Formula	Theory	Remark	ΔG_ads (harmonic approximation, 200 °C, 10 Pa) [eV]	ΔG_ads (harmonic approximation, 300 °C, 10 Pa) [eV]	ΔG_ads (harmonic approximation, 400 °C, 10 Pa) [eV]
CH3CCH adsorbed on Si-terminated C54-TiSi2(111)	optB88-vdW//rev-vdW-DF2	the same calculation in rev-vdW-DF2 missed its lab check on binding energies	-0.99	-0.72	-0.45